compound  symmetry  system  functional  remark  total energy minus that of the P-6m2 configuration in which 0% of pairs are unlike [meV atom⁻¹]
ordered CsZnSb0.5P0.5  Pmma  -  PET-OMAD-S (machine-learned potential)  -  -35.54
ordered W0.5Mo0.5S2  P-6m2  P-6m2 order with 50% unlike pairs  rev-vdW-DF2  -  -1.689
BiCu2Ba2As  Pmma  -  SOGGA  doubtful: it includes the strain energy of another functional's geometry  -12.51
AuAgK2S2  Ama2  -  HSEsol+SOC  doubtful: it includes the strain energy of another functional's geometry  1.180